Ca2OBr2 in #14 was studied in r²SCAN, without spin-orbit coupling, over all directions, where its mean electron effective mass equals 0.38 electron masses.